DFT results

| Compound | System | Method | Remark | Core-level N 1s binding energy (from the vacuum level of the adsorbate-free surface, calibrated to one measured line) [eV] | Core-level N 1s binding-energy shift (relative to the substrate's own line) [eV] |
|---|---|---|---|---|---|
| bare (10$\bar{1}$0) face of AlN | surface N atom (bonded to 4 Al; 0.1 Å below the adsorbate-free surface's top heavy atom) beside intact adsorbed W(CO)6, θ = 1.08 nm⁻² | PBEsol ΔSCF on r²SCAN+rVV10 geometries | its lab check passed, but had no case like this; at best metastable, as a reacted form is lower; a bond of the surface opens | 401.32 | -0.03 |